{"formula": "WMoS4", "case": "sheet, +0.75% biaxial strain in its plane", "xc": "PBEsol", "VBM depth below vacuum [eV]": 5.9}